First-principles data

Ba3Ag2Ga4 [C2/m] / DFT-r2SCAN / DOS at the Fermi level 0.50 per eV per atom
ZrGeAs [Pnma] / DFT-r2SCAN / DOS at the Fermi level 0.49 per eV per atom
Sr6Si5N2 [Pmmn] / DFT-r2SCAN / DOS at the Fermi level 0.13 per eV per atom
YCuZn [Pnma] / DFT-r2SCAN / DOS at the Fermi level 0.63 per eV per atom
V4Ni2C [Fd-3m] / DFT-r2SCAN / DOS at the Fermi level 0.25 per eV per atom
FeRhIr2 [P4/mmm] / DFT-r2SCAN / DOS at the Fermi level 0.88 per eV per atom
Eu4Sb2O [I4/mmm] / r2SCAN+rVV10 / DOS at the Fermi level 0.075 per eV per atom
AgNiPdO4 [Imma] / r2SCAN+U / DOS at the Fermi level 0.16 per eV per atom
Y2Sc2C [P-3m1] / DFT-r2SCAN / DOS at the Fermi level 0.54 per eV per atom
Ra4TeI5 [Immm] / r2SCAN+rVV10 / DOS at the Fermi level 0.34 per eV per atom
Ba2NiPaO6 [Fm-3m] / r2SCAN+U / DOS at the Fermi level 0.18 per eV per atom
La6NiRh2 [P21/c] / DFT-r2SCAN / DOS at the Fermi level 1.05 per eV per atom